Calculated properties

With GGA-PBEsol, we obtain for Sc4Al4SO11 (space group P1) (middle impurity pair) a pair interaction energy E_int (negative values indicate attraction) of -0.634 eV.